thermal ALD of NiSi on Ni/Si-terminated NiSi(010) (axes b < a < c) from NiCp2, then Si2Cl6, then H2, doses: 10 Pa for 2 s then 100 Pa for 10 s then 100 Pa for 10 s, with 5 s purges by a mean-field microkinetic model on rev-vdW-DF2 (worse than guessing on published processes) (remark: this model missed its lab check; growth from the precursor alone may be false; the model has no sink for the precursor's carbon, so any that stays limits growth; saturation is unsure, as dense layers rebuild the surface; self-limited growth, off the film's composition; not yet steady) => net per-cycle Ni growth at 100 °C 1.0 atoms/nm², net per-cycle Si growth at 100 °C 0.00 atoms/nm²
OH-terminated α-cristobalite SiO2(101) with 4.9 single Si-OH groups per nm², band of the O-H stretch of hydrogen-bonded OH bonded to Hf and Si (one mode per cell) at the reacting site before the step O-HfBr3* + NH3 → O-HfBr2(NH2)* + HBr (earlier: HfBr4 binds at O-H and loses Br as HBr), in-plane cell area of 1.6 nm² by r2SCAN+rVV10 (remark: not checked against measurements) => out-of-plane IR intensity per cell 1.3 km/mol